SevenNet-0 (machine-learned potential) run on KAgF₃ [#140] finished: formation energy = -1.83 eV/atom
LDA run on Lu₄Y₂O₉ [#146] (remark: doubtful: it includes the strain energy of another functional's geometry) finished: formation energy = -3.91 eV/atom
PBE run on VMoS₂Se₂ [#187] (remark: doubtful: it includes the strain energy of another functional's geometry) finished: formation energy = -0.80 eV/atom
MACE-MPA-0 (machine-learned potential) run on MnCoPt6 [R-3m] finished: formation energy = -0.01 eV/atom
PBE run on Ca3GeP [Pm-3m] finished: formation energy = -0.59 eV/atom
PBE run on Ga4C [R-3m] finished: formation energy = 0.28 eV/atom
MACE-MPA-0 (machine-learned potential) run on ordered AlP₀.₂₅As₀.₅Sb₀.₂₅ [#160] finished: formation energy = -0.40 eV/atom
PET-OMat-S (machine-learned potential) run on TaWS3Te [P3m1] (remark: doubtful: it includes the strain energy of another functional's geometry) finished: formation energy = -0.72 eV/atom
MACE-MPA-0 (machine-learned potential) run on CaGa₆ [#221] finished: formation energy = 0.16 eV/atom
PBE run on AlB₂As₃ [#155] finished: formation energy = 0.38 eV/atom
MS2 run on ordered KBr₀.₇₅Cl₀.₂₅ [#221] (remark: doubtful: it includes the strain energy of another functional's geometry) finished: formation energy = -1.94 eV/atom
rev-vdW-DF2 run on TaPtS4 [C2/m] finished: formation energy = -0.80 eV/atom
PBE run on Zr₃Ta₂Nb₂N₇ [#160] finished: formation energy = -1.29 eV/atom
r²SCAN+rVV10 run on CdSnSe₂ [#187] finished: formation energy = -0.33 eV/atom
PBE run on RuCoPdNi [#47] finished: formation energy = 0.20 eV/atom
PBE run on LiSrNb₂O₆ [#65] finished: formation energy = -2.70 eV/atom
MACE-MPA-0 (machine-learned potential) run on Co2AlCu [P-6m2] finished: formation energy = -0.03 eV/atom
MACE-MPA-0 (machine-learned potential) run on PtNiGeSi [#6] finished: formation energy = -0.48 eV/atom
PBEsol run on ordered Mg₀.₃₇₅Zn₀.₆₂₅Te [#6] finished: formation energy = -0.54 eV/atom
PBEsol run on ordered SnGe₀.₅Si₁.₅P₄ [#6] finished: formation energy = 0.04 eV/atom
PET-OMAD-S (machine-learned potential) run on ordered Sc₀.₅In₀.₅N [#10] finished: formation energy = -0.93 eV/atom
PBE+D3(BJ) run on In4Ga4S3Se5 [P3m1] finished: formation energy = -0.55 eV/atom
PBE run on RuWO5 [Amm2] finished: formation energy = -1.55 eV/atom
r2SCAN run on TaTiRe₂ [#10] (remark: doubtful: it includes the strain energy of another functional's geometry) finished: formation energy = -0.33 eV/atom